Computed values

1. Si(100)-(2×1), with one Cl on each dimer atom, after replacing 6.8 Cl per nm² by F, reaction Cl(surface) + HF(g) → F(surface) + HCl(g), 1.18 nm² cell: HSE06//r2SCAN+rVV10 (remark: r2SCAN+rVV10 missed its lab check on metals) mean ΔE_rxn from zero up to this coverage -0.19 eV, average ΔE of reaction over the coverage range from 5.1 per nm² to the present coverage -0.17 eV
2. I-covered Al(110) at a coverage of 6.7 I atoms/nm², starting from the clean surface, reaction I(g) → I(surface), simulation cell with a 0.90 nm² cross-section parallel to the surface: r2SCAN+rVV10 (remark: this method missed its lab check) mean ΔE_rxn from zero up to this coverage -2.68 eV
3. N-covered Cu(100) at a coverage of 1.0 N atoms/nm², starting from the clean surface, reaction NH3(g) → N(surface) + 3/2 H2(g), simulation cell with a 1.01 nm² cross-section parallel to the surface: r2SCAN+rVV10 (remark: this method missed its lab check) mean ΔE_rxn from zero up to this coverage 1.17 eV
4. initially bare a-Al2O3 after replacement of 5.4 O/nm² with Cl (2 Cl per O replaced), reaction O(surface) + Cl2(g) → 2 Cl(surface) + 1/2 O2(g), simulation cell with a 1.11 nm² cross-section parallel to the surface: rev-vdW-DF2//r2SCAN+rVV10 (remark: not checked against measurements; a rebuilt layer, which a real surface needn't reach; one patch of a glass that a learned potential made) mean ΔE_rxn from zero up to this coverage -0.08 eV
5. m-HfO2(001) with 7.6 bridging OH nm⁻², after Cl substitution of 7.6 OH nm⁻², reaction OH(surface) + 1/2 Cl2(g) → Cl(surface) + 1/2 O2(g) + 1/2 H2(g), simulation cell with a 1.05 nm² cross-section parallel to the surface: r2SCAN+rVV10 (remark: not checked against measurements) mean ΔE_rxn from zero up to this coverage 1.66 eV
6. β-Si3N4(0001) with 6.0 F and 6.0 NH per nm², after replacing 2.7 N per nm² by 3 F each, reaction N(surface) + 3/2 F2(g) → 3 F(surface) + 1/2 N2(g), 1.50 nm² cell: HSE06//r2SCAN+rVV10 (remark: not checked against measurements; a rebuilt layer, which a real surface needn't reach; this coverage is unstable against its neighbours, or a lower structure was missed) mean ΔE_rxn from zero up to this coverage -9.56 eV
7. initially bare anatase TiO2(101), after replacing 2.6 O per nm² by 2 F each, reaction O(surface) + 2 HF(g) → 2 F(surface) + H2O(g), 1.16 nm² cell: rev-vdW-DF2//r2SCAN+rVV10 (remark: not checked against measurements) mean ΔE_rxn from zero up to this coverage -1.31 eV, average ΔE of reaction over the coverage range from 1.7 per nm² to the present coverage -1.29 eV
8. 4H-SiC(0001), with one H on each top Si atom, after adsorbing 6.1 H per nm², reaction H(g) → H(surface), 0.98 nm² cell: RPBE//r2SCAN+rVV10 (remark: r2SCAN+rVV10 missed its lab check on metals; a rebuilt layer, which a real surface needn't reach; on the hexagonally stacked one of this polytype's two terraces) mean ΔE_rxn from zero up to this coverage -2.03 eV
9. initially bare bixbyite In2O3(111), after replacing 1.7 O per nm² by S, reaction O(surface) + 1/2 S2(g) → S(surface) + 1/2 O2(g), simulation cell with a 1.78 nm² cross-section parallel to the surface: HSE06//r2SCAN+rVV10 (remark: not checked against measurements) mean ΔE_rxn from zero up to this coverage 0.26 eV
10. initially clean TiN(100) with 5.6 nm⁻² of N replaced, each by 2 O, reaction N(surface) + 2 H2O(g) → 2 O(surface) + NH3(g) + 1/2 H2(g), simulation cell with a 0.71 nm² cross-section parallel to the surface: RPBE//r2SCAN+rVV10 (remark: not checked against measurements; a rebuilt layer, which a real surface needn't reach) mean ΔE_rxn from zero up to this coverage -1.65 eV, average ΔE of reaction over the coverage range from 2.8 per nm² to the present coverage -2.05 eV
11. initially clean, siloxane-terminated α-quartz SiO2(0001) with 7.0 O/nm² replaced by F (2 F per O), reaction O(surface) + 2 HF(g) → 2 F(surface) + H2O(g), simulation cell with a 1.44 nm² cross-section parallel to the surface: RPBE//r2SCAN+rVV10 (remark: not checked against measurements; a rebuilt layer, which a real surface needn't reach) mean ΔE_rxn from zero up to this coverage -1.22 eV, average ΔE of reaction over the coverage range from 4.9 per nm² to the present coverage -0.66 eV
12. H-terminated Si0.5Ge0.5(100)-(2×1) (one H per dimer atom) after adsorption of 1.6 O atoms/nm², reaction H2O(g) → O(surface) + H2(g), simulation cell with a 1.23 nm² cross-section parallel to the surface: HSE06//r2SCAN+rVV10 (remark: r2SCAN+rVV10 missed its lab check on metals; a rebuilt layer, which a real surface needn't reach; one random arrangement of the alloy) mean ΔE_rxn from zero up to this coverage -0.87 eV
13. hydroxylated rutile SnO2(110), with 4.7 terminal OH and 4.7 bridging OH per nm², after adsorbing 6.2 HCl per nm², reaction HCl(g) → HCl(surface, split or whole), 1.29 nm² cell: HSE06//r2SCAN+rVV10 (remark: not checked against measurements; sensitive to the slab's thickness) mean ΔE_rxn from zero up to this coverage -0.76 eV, average ΔE of reaction over the coverage range from 4.7 per nm² to the present coverage -0.33 eV
14. initially bare NiAl(110), after adsorbing 8.7 I per nm², reaction I(g) → I(surface), 0.92 nm² cell: rev-vdW-DF2//r2SCAN+rVV10 (remark: r2SCAN+rVV10 missed its lab check; a rebuilt layer, which a real surface needn't reach) mean ΔE_rxn from zero up to this coverage -2.36 eV
15. O-covered Ru(10-10) at a coverage of 8.7 O atoms/nm², starting from the clean surface, reaction O(g) → O(surface), simulation cell with a 0.92 nm² cross-section parallel to the surface: r2SCAN+rVV10 (remark: this method missed its lab check; r2SCAN+rVV10's magnetism here may be an artefact) mean ΔE_rxn from zero up to this coverage -5.64 eV
16. InP(110) slab, initially bare, with Cl surface coverage of 10.9 atoms per square nanometre, reaction 1/2 Cl2(g) → Cl(surface), simulation cell with a 1.47 nm² cross-section parallel to the surface: RPBE//r2SCAN+rVV10 (remark: r2SCAN+rVV10 missed its lab check on metals; a rebuilt layer, which a real surface needn't reach) mean ΔE_rxn from zero up to this coverage -1.29 eV, average ΔE of reaction over the coverage range from 8.2 per nm² to the present coverage -1.14 eV